DFT results

transition-state theory on r2SCAN+rVV10 gives the reaction [C3H8N]* + Hf(NMe2)4 → NMe2* + [C3H8N]Hf(NMe2)3* (Hf(NMe2)4 = tetrakis(dimethylamido)hafnium) at a full inhibitor layer of trimethylamine (bound by NMe3 → C3H8N* + ½ H2; 3.2 per nm²) on Ru(0001) (clean surface) (1.57 nm² surface unit cell, gas-phase pressure of 10 Pa) (remark: not checked against measurements; from a constrained structure, not a true saddle; the product can fall back, so it assumes a further step that takes 1 s; the true top may be higher; with estimated vibrations) a log10 of the net turnover frequency in s⁻¹ at 150 °C, neglecting competing reactions of -25.8, a log10 of the net turnover frequency in s⁻¹ at 250 °C, neglecting competing reactions of -24.7 and a log10 of the net turnover frequency in s⁻¹ at 350 °C, neglecting competing reactions of -24.0. transition-state theory on optB88-vdW//r2SCAN+rVV10 gives the reaction O-H* + Mo(NtBu)2(NMe2)2 → O-Mo(NtBu)2(NMe2)* + HNMe2 (Mo(NtBu)2(NMe2)2 = bis(tert-butylimido)bis(dimethylamido)molybdenum) at a full inhibitor layer of (dimethylamino)trimethylsilane (bound by SiMe3(NMe2) + H* → SiC3H9* + C2H7N; 2.8 per nm²) on amorphous SiO2 with 4.1 OH per nm² (1.45 nm² cell, gas at 10 Pa) (remark: not checked against measurements; one patch of a glass that a learned potential made; the slab has a lower form; with estimated vibrations) a log10 of the net turnover frequency in s⁻¹ at 150 °C, neglecting competing reactions of -22.6, a log10 of the net turnover frequency in s⁻¹ at 250 °C, neglecting competing reactions of -19.8 and a log10 of the net turnover frequency in s⁻¹ at 350 °C, neglecting competing reactions of -17.9. transition-state theory on rev-vdW-DF2//r2SCAN+rVV10 gives the reaction [C5H14NSi]* + HfCp2Cl2 → Cl* + [C5H14NSi]Hf(C5H5)2Cl* (HfCp2Cl2 = dichlorobis(cyclopentadienyl)hafnium) at a full inhibitor layer of (dimethylamino)trimethylsilane (bound by SiMe3(NMe2) → SiC5H14N* + ½ H2; 2.0 per nm²) on W(110) (clean surface) (1.48 nm² surface unit cell, gas-phase pressure of 10 Pa) (remark: not checked against measurements; the product can fall back, so it assumes a further step that takes 1 s; the top may be a constrained point on the way into the layer; with estimated vibrations) a log10 of the net turnover frequency in s⁻¹ at 150 °C, neglecting competing reactions of -18.8, a log10 of the net turnover frequency in s⁻¹ at 250 °C, neglecting competing reactions of -18.0 and a log10 of the net turnover frequency in s⁻¹ at 350 °C, neglecting competing reactions of -17.5. transition-state theory on ωB97M-V//r2SCAN+rVV10 predicts that the reaction Mo(MeCp)(CO)2(NO) → Mo(MeCp)(CO)(NO)* + CO (Mo(MeCp)(CO)2(NO) = dicarbonyl(methylcyclopentadienyl)(nitrosyl)molybdenum) at a full inhibitor layer of (dimethylamino)trimethylsilane (bound by SiMe3(NMe2) + H* → SiC3H9* + C2H7N; 2.7 per nm²), less one molecule per cell, on non-crystalline Al2O3 with 7.2 surface OH groups per square nanometer (1.11 nm² surface unit cell, gas-phase pressure of 10 Pa) (remark: not checked against measurements; from a constrained structure, not a true saddle; one patch of a glass that a learned potential made; the slab has a lower form; the true top may be higher; with estimated vibrations) has a log10 of the net turnover frequency in s⁻¹ at 150 °C, neglecting competing reactions of 0.6, a log10 of the net turnover frequency in s⁻¹ at 250 °C, neglecting competing reactions of -0.1 and a log10 of the net turnover frequency in s⁻¹ at 350 °C, neglecting competing reactions of -0.5. transition-state theory on rev-vdW-DF2//r2SCAN+rVV10 gives the reaction O-H* + ZrCp(NMe2)3 → O-Zr(C5H5)(NMe2)2* + HNMe2 (ZrCp(NMe2)3 = (cyclopentadienyl)tris(dimethylamido)zirconium) on non-crystalline HfO2 with 6.7 surface OH groups per square nanometer (1.19 nm² surface unit cell, gas-phase pressure of 10 Pa) (remark: this method missed its lab check on sticking probabilities; an upper limit; includes a rearrangement of the surface; no saddle was found; one patch of a glass that a learned potential made) a log10 of the net turnover frequency in s⁻¹ at 150 °C, neglecting competing reactions of 4.2, a log10 of the net turnover frequency in s⁻¹ at 250 °C, neglecting competing reactions of 4.1, a log10 of the net turnover frequency in s⁻¹ at 350 °C, neglecting competing reactions of 3.9 and a log10 of the net turnover frequency in s⁻¹ at 450 °C, neglecting competing reactions of 3.2. transition-state theory on r2SCAN+rVV10 predicts that the reaction Mo(CO)5* + H2 → Mo(CO)5(H2) (which leaves the surface) on amorphous Si3N4 with 4.3 NH2 and 4.3 NH per nm², carrying the product of Mo(CO)6 → Mo(CO)5* + CO (1.16 nm² surface unit cell, gas-phase pressure of 10 Pa) (remark: not checked against measurements; its edge-sharing tetrahedra may be unusually reactive; one patch of a glass that a learned potential made; the slab has a lower form) has a log10 of the net turnover frequency in s⁻¹ at 150 °C, neglecting competing reactions of -7.5, a log10 of the net turnover frequency in s⁻¹ at 250 °C, neglecting competing reactions of -5.4, a log10 of the net turnover frequency in s⁻¹ at 350 °C, neglecting competing reactions of -3.9 and a log10 of the net turnover frequency in s⁻¹ at 450 °C, neglecting competing reactions of -2.8. transition-state theory on r2SCAN+rVV10 gives the reaction Hf(NMe2)4 → C8H23HfN4* + H* (by C-H scission, on the surface's metal atoms; Hf(NMe2)4 = tetrakis(dimethylamido)hafnium) at a full inhibitor layer of butylphosphonic acid (bound by BuPO3H2 → PC4H10O3* + ½ H2; 5.6 per nm²) on clean TiN(100) surface (1.78 nm² surface unit cell, gas-phase pressure of 10 Pa) (remark: not checked against measurements; a surface atom is drawn up, over an unknown barrier; from a constrained structure, not a true saddle; its electronic state is in doubt; the final products' energy is unknown; with estimated vibrations) a log10 of the net turnover frequency in s⁻¹ at 150 °C, neglecting competing reactions of -111.6, a log10 of the net turnover frequency in s⁻¹ at 250 °C, neglecting competing reactions of -91.7 and a log10 of the net turnover frequency in s⁻¹ at 350 °C, neglecting competing reactions of -78.2.